DFT results

Hf4CN3 (space group Pm-3m) / r2SCAN / strongest Raman line efficiency 0 ×10⁻⁹ per cm per sr / total Raman efficiency 0 ×10⁻⁹ per cm per sr
USi3 (uranium trisilicide) (space group Pm-3m) / r2SCAN / strongest Raman line efficiency 0 ×10⁻⁹ per cm per sr / total Raman efficiency 0 ×10⁻⁹ per cm per sr
La3AlO (space group Pm-3m) / r²SCAN+rVV10 / strongest Raman line efficiency 0 ×10⁻⁹ per cm per sr / total Raman efficiency 0 ×10⁻⁹ per cm per sr
CsCl-type cobalt monoaluminide / r2SCAN / strongest Raman line efficiency 0 ×10⁻⁹ per cm per sr / total Raman efficiency 0 ×10⁻⁹ per cm per sr